DFT results

hexagonal La-Pt compound LaPt5 (P6/mmm, no. 191), temperature: 1800, phases: crystal | r2SCAN meta-GGA | mean atomic volume of the crystalline phase from first-principles MD at 1800 K 19.81 Å3/atom
monoclinic lutetium tungsten oxide Lu2WO6 (P2/c, no. 13), temperature: 1800, phases: crystal | r2SCAN meta-GGA | mean atomic volume of the crystalline phase from first-principles MD at 1800 K 12.63 Å3/atom